Simulation summary

crystal; symmetry; system; theory; remark; result; experiment
manganese aluminium boride MAB phase; -; (001)-plane biaxial strain: +2%; MACE-MPA-0 (machine-learned potential); -; lowest optical phonon at the zone centre (negative if imaginary) 181.2 cm⁻¹; -
Bi2Te3-type indium sesquitelluride; R-3m; -; LDA; -; lowest optical phonon at the zone centre (negative if imaginary) 36.18 cm⁻¹; -
B₂Al₄AsSb₅; P3m1; shear strain of +2.25% between the [0001] and [1-100] directions; r2SCAN; -; lowest optical phonon at the zone centre (negative if imaginary) 35.04 cm⁻¹; -
PNO; I2₁2₁2₁; uniaxial [100] strain of -1.6%; PBEsol; -; "lowest optical phonon at the zone centre (negative if imaginary) 220.9 cm⁻¹; mean electronic relative permittivity 3.259; long-wavelength refractive index (mean over directions) 1.805"; -
Zn₄Hg₂TeSSe₄; C2; shear strain of +3.6% between the [100] and [010] directions; PET-MAD-S 1.6 (machine-learned potential); -; lowest optical phonon at the zone centre (negative if imaginary) 23.13 cm⁻¹; -
lanthanum indium oxide; P6₃/mmc; -; PBEsol; -; lowest optical phonon at the zone centre (negative if imaginary) 69.59 cm⁻¹; -
TiCu3; Pmmn; -1.5% uniaxial strain along [100]; PBEsol; -; lowest optical phonon at the zone centre (negative if imaginary) 120.3 cm⁻¹; -
Ti6HfAl; P-6m2; +0.5% biaxial strain in the (0001) plane; HSE06; -; lowest optical phonon at the zone centre (negative if imaginary) -78.43 cm⁻¹; -
CdHgC₄N₄S₄; I-4; uniaxial [100] strain of +1.5%; r2SCAN; -; "lowest optical phonon at the zone centre (negative if imaginary) 28.94 cm⁻¹; mean electronic relative permittivity 3.423; long-wavelength refractive index (mean over directions) 1.850"; unstrained CdHgC4N4S4 (I-4): refractive index = 1.792 (at 530 nm, along c, 300 K)
CuMgO₂; Cmme; uniaxial [010] strain of -3%; r2SCAN; -; lowest optical phonon at the zone centre (negative if imaginary) 142.4 cm⁻¹; -
CdThNAs; R-3m; uniaxial [11-20] strain of +0.75%; r2SCAN; -; lowest optical phonon at the zone centre (negative if imaginary) 60.73 cm⁻¹; -
AlAgHg₂Te₄; I-42m; -; PET-OMAD-S (machine-learned potential); -; lowest optical phonon at the zone centre (negative if imaginary) 22.46 cm⁻¹; -
Al₆NbZr; C2/m; -; PBEsol; -; "lowest optical phonon at the zone centre (negative if imaginary) 144.9 cm⁻¹; electron-phonon coupling constant λ 0.171; electrons' mean free path at 300 K 13.90 nm"; -
WPbRaO₆; P312; -; PBEsol; -; "lowest optical phonon at the zone centre (negative if imaginary) 33.36 cm⁻¹; mean electronic relative permittivity 5.023; long-wavelength refractive index (mean over directions) 2.241"; -
Ni₅Pt; P-6m2; -; PBEsol; -; lowest optical phonon at the zone centre (negative if imaginary) 53.70 cm⁻¹; -
La₂BaO₂; I4/mmm; lattice fixed to that of BaY₂O₂; HSE06; -; lowest optical phonon at the zone centre (negative if imaginary) -28.01 cm⁻¹; -
HgCd₃Te₄; R3m; uniaxial [1-100] strain of +2.25%; PBEsol; doubtful: differences from other cells or methods may come from unequal k-meshes, smearings or other settings; lowest optical phonon at the zone centre (negative if imaginary) 19.82 cm⁻¹; -
B₂PAs; Pmc2₁; -; PET-OMat-S (machine-learned potential); -; lowest optical phonon at the zone centre (negative if imaginary) 137.9 cm⁻¹; -
Cu₃Ir; Pmmm; -; PBEsol; -; "lowest optical phonon at the zone centre (negative if imaginary) 97.86 cm⁻¹; electron-phonon coupling constant λ 0.387; electrons' mean free path at 300 K 8.588 nm"; -
Ge₂BiInTe₅; Cm; -; PBEsol; doubtful: differences from other cells or methods may come from unequal k-meshes, smearings or other settings; lowest optical phonon at the zone centre (negative if imaginary) -54.00 cm⁻¹; -
delafossite CoPdO₂; R-3m; -; r2SCAN; -; lowest optical phonon at the zone centre (negative if imaginary) 162.1 cm⁻¹; -
NbTaSc₂O₈; P2; -; PBEsol; -; "lowest optical phonon at the zone centre (negative if imaginary) 125.0 cm⁻¹; mean electronic relative permittivity 5.289; long-wavelength refractive index (mean over directions) 2.300"; -
PbSi4C5; I-4; -; PBEsol; -; "lowest optical phonon at the zone centre (negative if imaginary) 184.1 cm⁻¹; mean electronic relative permittivity 8.640; mean lattice thermal conductivity at 300 K 111.0 W/(m K); lattice thermal conductivity across the c axis at 300 K 111.2 W/(m K); lattice thermal conductivity along the c axis at 300 K 110.8 W/(m K); mean lattice thermal conductivity at 300 K with a single isotope of each element 116.3 W/(m K)"; -
In₃Ga₂AsBi₄; Imm2; -; r2SCAN; "metallic, and in good metals electrons carry most of the heat; the lattice part leaves out scattering by electrons, so may be too high"; "lowest optical phonon at the zone centre (negative if imaginary) 22.67 cm⁻¹; mean lattice thermal conductivity at 300 K 3.855 W/(m K); mean lattice thermal conductivity at 300 K with a single isotope of each element 3.864 W/(m K)"; -
Al₄GaN₂Sb₃; I-4m2; -; PBEsol; -; lowest optical phonon at the zone centre (negative if imaginary) 29.65 cm⁻¹; -
Hg2Br3I; Cm; -; rVV10; -; lowest optical phonon at the zone centre (negative if imaginary) 15.21 cm⁻¹; -
In4BiSb3; I4mm; at 0.5 GPa; r2SCAN; -; lowest optical phonon at the zone centre (negative if imaginary) 33.63 cm⁻¹; -
Ba2LuPO6; Fm-3m; -; r2SCAN; -; "lowest optical phonon at the zone centre (negative if imaginary) 140.3 cm⁻¹; mean electronic relative permittivity 4.162; long-wavelength refractive index (mean over directions) 2.040; birefringence (extraordinary less ordinary index) 0.000"; -
CoFeTa₄; I422; shear strain of +3% between the [110] and [001] directions; SevenNet-0 (machine-learned potential); -; lowest optical phonon at the zone centre (negative if imaginary) 80.92 cm⁻¹; -
GaTi₂In₃Pd₆; Cmmm; -; SevenNet-l3i5 (machine-learned potential); -; lowest optical phonon at the zone centre (negative if imaginary) -25.84 cm⁻¹; -
Zn₃PbTe₄; P-43m; -; PBEsol; -; lowest optical phonon at the zone centre (negative if imaginary) 29.14 cm⁻¹; -
Ga₇N₂P₄As; R3m; -; r2SCAN; -; lowest optical phonon at the zone centre (negative if imaginary) 44.37 cm⁻¹; -